At the finite-field PBEsol level, those unreacted O-H bonds that were held in place (5 per cell) around the step O-H* + BCl3 → O-BCl2* + HCl on α-cristobalite SiO2(101) with a single-silanol density of 4.9 nm⁻² (cell area 1.6 nm²) (remark: not checked against measurements; each bond is taken as a local mode) shows a summed infrared intensity of their stretches (before the step, field normal to the surface) of 35 km/mol.